Calculated properties

When Ag2Cu2Al (R3m) is calculated with DFT (PBE), the N(E) within ~0.4 eV of EF is 0.278 states/eV per atom. We ran MACE-MPA-0 (machine-learned potential) on K4ZnPAs (R3m, rhombohedral) and found that its elastic modulus C44 is 4.99 GPa, its ν (Hill average) is 0.276, its polycrystalline longitudinal sound velocity is 3.394 km/s, its speed of sound (shear waves, polycrystal) is 1.887 km/s and its elastic-constant Debye temperature TD is 189.9 K. As measured, TiN (Fm-3m) has a = 4.24 Å (fcc, bulk) and a density of 5.39 g/cm³ (cubic, 298 K, from lattice constants). We ran DFT (PBE) on rocksalt TiN (Fm-3m, cubic) and found that its unit-cell parameter a is 4.247 Å, its volumetric mass density is 5.367 g cm⁻³, its average nearest-neighbor distance is 2.123 Å and its minimum atomic pair distance r_min is 2.123 Å. We ran DFT-LDA on In4Al2Ga2S3Se5 (Pm, monoclinic) and found that its atomic volume is 25.0 Å³ per atom. When the (111) facet of L12 Ni3Mn (Pm-3m, cubic) (t_film = 8.1 Å) is calculated with DFT (PBE) (remark: doubtful: it includes the strain energy of another functional's geometry), the surface energy γ is 1.99 J m⁻². We ran DFT (PBE) on the (10-10) facet of WMoN2 (P-3m1, trigonal) (t_film = 4.9 Å) and found that its calculated band-gap energy is 0.00 eV. When a sheet of WMoTe4 (C2/m) (2 layers) is calculated with DFT-LDA, the electron affinity is 4.03 eV. We ran DFT (PBEsol) on the (001) facet of Ga-I (t_film = 6.7 Å) (remark: doubtful) and found that its N(E) within ~0.2 eV of EF is 0.354 states/eV per atom. We ran DFT (r2SCAN) on a nanosheet of SnSSe (P2_1/m, monoclinic) (1-layer-thick film) and found that its ionization potential is 6.48 eV. When NaLiTaNbO6 (R3, rhombohedral) is calculated with LAK (remark: doubtful: it includes the strain energy of another functional's geometry), the ΔEf is -2.87 eV atom⁻¹. When SrCaC2H4O6Cl2 (Cm, monoclinic) is calculated with DFT (PBE), the calculated band-gap energy is 3.61 eV. We ran r²SCAN+D3(BJ) on TaWMo2S8 (P3m1, trigonal) and found that its unit-cell parameter a is 3.209 Å and its lattice parameter c is 24.58 Å. We ran optB86b-vdW on a film, in (10-10) orientation, of Ta2NbP3 (~10 Å thick ({11-20} of the parent hexagonal lattice), outermost Ta replaced by W) and found that its N(E) within ~0.2 eV of EF is 0.640 states/eV per atom. When GeSiO4 (Cmmm, orthorhombic) is calculated with SevenNet-0 (machine-learned potential), the atomic volume is 8.9 Å³ per atom. We ran DFT (r2SCAN) on the (101) facet of LaCo2Ge2 (I4/mmm, tetragonal) (t_film = 3.8 Å) and found that its workfunction is 4.32 eV. We ran r²SCAN+D3(BJ)-ATM on carbon on the nitrogen site (C(N)) (next to 6 Zr) in Hf3Zr4N7 (P-1, triclinic) (1/14 substitution) and found that its N(E) within ~0.4 eV of EF is 0.298 states/eV per atom.